First-principles data

CuNbSc [P4/nmm, tetragonal] by DFT (r2SCAN) → interband ε2 (0.5 eV) 60, interband ε2 (0.75 eV) 44, interband ε2 (1 eV) 39, interband ε2 (1.25 eV) 27, interband ε2 (1.5 eV) 20, interband ε2 (2 eV) 22
Zr4PN3 [P6_3/mmc, hexagonal] by DFT (r2SCAN) → interband ε2 (3 eV) 4.7, interband ε2 (5 eV) 7.0
InSnTe3 [P-31m] by r²SCAN+rVV10 shifted to the HSE06 gap → refractive index at 589 nm (across c) 4.96, refractive index at 589 nm (along c) 3.12
Pu2OBr8 [Immm, orthorhombic] by r²SCAN+rVV10 → electron effective mass 12.00 electron masses